Computed values

When TiTaMoCo in F-43m is calculated with EAM (force field), the longitudinal wave velocity of the polycrystalline aggregate is 4.726 km s⁻¹, the polycrystalline transverse sound velocity is 2.204 km s⁻¹ and the Θ_D (elastic) is 295.4 K.
When Mg5Zr2Ta2 in Immm is calculated with DFT (PBEsol), the longitudinal wave velocity of the polycrystalline aggregate is 4.546 km s⁻¹, the polycrystalline transverse sound velocity is 2.641 km s⁻¹ and the Θ_D (elastic) is 316.9 K.
When Cs₂AgPbBrCl₅ in I4 is calculated with DFT (r2SCAN), the longitudinal wave velocity of the polycrystalline aggregate is 3.206 km s⁻¹, the polycrystalline transverse sound velocity is 1.621 km s⁻¹ and the Θ_D (elastic) is 171.0 K.
When MnRhP in Pnma is calculated with DFT (r2SCAN), the longitudinal wave velocity of the polycrystalline aggregate is 5.645 km s⁻¹, the polycrystalline transverse sound velocity is 3.001 km s⁻¹ and the Θ_D (elastic) is 420.7 K.